With r²SCAN, we obtain for Ni at the Cu position (Ni_{Cu}) in In4CuAg (Cccm, orthorhombic) (1 in every 6 substituted) a substitution energy of -0.28 eV. With GGA-PBEsol, we obtain for La at the Sc position (La_{Sc}) in Sc3O (R-3c, rhombohedral) (1 in every 24 substituted) a substitution energy of 0.82 eV. Calculations on Ga substituting for Zn in HfZrZn4 (F-43m) (1 in 16) with r²SCAN+SOC yield a substitution energy of -0.58 eV. Calculations on Pb at the Al position (Pb_{Al}) (site 1 of 2) in Zr2Al4C5 (C2/m, monoclinic) (1 in every 12 substituted) with SG4 yield a substitution energy of 3.63 eV. With DFT-LDA, we obtain for As at the Te position (As_{Te}) (site 1 of 4) in ZrSeTe (Cm, monoclinic) (1 in every 12 substituted) (remark: doubtful: it includes the strain energy of another functional's geometry) a substitution energy of 0.94 eV. Calculations on Cd at the Ag position (Cd_{Ag}) (next to 8 Ag and 4 Au) in Ag2Au (Fddd, orthorhombic) (1 in every 16 substituted) with PET-OMAD-S (machine-learned potential) yield a substitution energy of -0.29 eV. With HSE, we obtain for Au at the Rh position (Au_{Rh}) in Cu3RhMg4 (P4/mmm, tetragonal) (1 in every 4 substituted) a substitution energy of 0.10 eV. Calculations on Y at the Sc position (Y_{Sc}) in InScGe2O7 (C2, monoclinic) (1 in every 4 substituted) with HSE yield a substitution energy of -0.31 eV. Calculations on Mg at the Ca position (Mg_{Ca}) in Ca2SrAs2 (P-3m1, trigonal) (1 in every 12 substituted) with PET-OMat-S (machine-learned potential) yield a substitution energy of 0.67 eV. Calculations on Zn at the Cu position (Zn_{Cu}) in stannite-type CdCu2SiTe4 (1 in every 8 substituted) with r²SCAN (remark: doubtful) yield a substitution energy of 0.20 eV. Calculations on Sb at the P position (Sb_{P}) (4-fold site) in AlCa3Na3P4 (P63mc, hexagonal) (1 in every 16 substituted) with GGA-PBEsol yield a substitution energy of 0.47 eV. Calculations on Ta at the Nb position (Ta_{Nb}) (3-fold site) in Nb4Ba5O15 (P-3m1, trigonal) (1 in every 4 substituted) with DFT-LDA (remark: doubtful: it includes the strain energy of another functional's geometry) yield a substitution energy of -0.61 eV. Calculations on Zn at the Al position (Zn_{Al}) (site 2 of 7) in ordered In0.125Al0.875As (R3m, rhombohedral) (1 in every 21 substituted) with PET-MAD-S 1.6 (machine-learned potential) yield a substitution energy of 0.88 eV. With PET-OMat-S (machine-learned potential), we obtain for W substituting for Zr in Ca4Zr3TaN8 (R-3m) (1 in 6) a substitution energy of 3.48 eV. Calculations on Ga at the B position (Ga_{B}) in CuRh5Sc2B2 (P4/mbm, tetragonal) (1 in every 8 substituted) with MS-B86bl (remark: doubtful: it includes the strain energy of another functional's geometry) yield a substitution energy of 1.07 eV. Calculations on B at the C position (B_{C}) in AlZr3C2 MAX phase (1 in every 16 substituted) with PET-MAD-S 1.6 (machine-learned potential) yield a substitution energy of 1.37 eV. Calculations on Si at the C position (Si_{C}) (next to 2 Ta and 4 Ti) in Ta3Ti5C4 (Cm, monoclinic) (1 in every 8 substituted) with MACE-MPA-0 (machine-learned potential) yield a substitution energy of 3.12 eV. With r²SCAN, we obtain for Pd substituting for Ag (site 3 of 3) in Ag3Cu3Al (R3m) (1 in 12) a substitution energy of -0.53 eV. With WC, we obtain for C at the N position (C_{N}) in trilithium nitride (Li3N) (P6/mmm, hexagonal) (1 in every 8 substituted) (remark: doubtful: it includes the strain energy of another functional's geometry) a substitution energy of 3.86 eV. Calculations on Ta at the Sc position (Ta_{Sc}) (14-fold site) in Ru4VSc3 (P4/mmm, tetragonal) (1 in every 12 substituted) with HSE (remark: doubtful) yield a substitution energy of -0.64 eV. With PET-OMAD-S+D3(BJ) (machine-learned potential), we obtain for P at the N position (P_{N}) (next to 2 Al, 1 Ga and 3 Sc) in AlGa3Sc2N6 (C2/m, monoclinic) (1 in every 18 substituted) a substitution energy of 4.11 eV. Calculations on Sn substituting for Mg in MgZr2N3 (Pnma) (1 in 8) with TM (remark: doubtful: it includes the strain energy of another functional's geometry) yield a substitution energy of 3.72 eV. With optPBE-vdW, we obtain for N substituting for C in Ti3AlC (Cmcm) (1 in 6) (remark: doubtful: it includes the strain energy of another functional's geometry) a substitution energy of -2.04 eV. With SevenNet-0 (machine-learned potential), we obtain for Si at the Ga position (Si_{Ga}) in Ga2Sc5Te (Fmmm, orthorhombic) (1 in every 8 substituted) a substitution energy of -0.51 eV.